Calculated properties

| crystal | symmetry | theory | remark | surface energy [J/m^2] |
|---|---|---|---|---|
| Be1 C1 N2 (010) surface | Cc | r2SCAN+rVV10 | - | 1.82 |
| ordered Rb0.75K0.25BiO3 (100) surface | P4/mmm | r²SCAN | - | 0.68 |
| Sb4 Y5 Zn1 (001) surface | I4/m | r²SCAN | - | 0.61 |
| Tc1 Ti3 Zr5 (10-11) surface | R3 | r²SCAN | - | 1.71 |
| B5 Th1 Y1 (100) surface | Pc | r²SCAN | - | 1.90 |
| Hg1 S3 Zn2 (100) surface | Fdd2 | r²SCAN | - | 0.41 |
| Fe8 Mn1 Sb7 Ta7 Te1 (110) surface | F-43m | r²SCAN | - | 1.90 |
| B4 Mg1 Nb1 (001) surface | Pmmm | r²SCAN | - | 3.11 |
| Br2 Cl1 I3 Nb1 Tl1 (100) surface | P1 | r2SCAN+rVV10 | perhaps lowered by a distortion | 0.15 |
| As1 Be1 K1 (11-24) surface | P63/mmc | r2SCAN+rVV10 | - | 0.65 |
| O11 Ta4 Tl2 (100) surface | C2/c | r²SCAN | - | 0.79 |
| Al1 Na1 Te2 (102) surface | I-42d | r2SCAN+rVV10 | - | 0.44 |